{"compound": "C13H22B2N2Zn", "space_group": "P-1", "method": "r²SCAN+rVV10", "C11 [GPa]": 11.3, "C12 [GPa]": 8.5, "C13 [GPa]": 11.3, "C22 [GPa]": 19.3, "C23 [GPa]": 4.6, "C33 [GPa]": 32.8}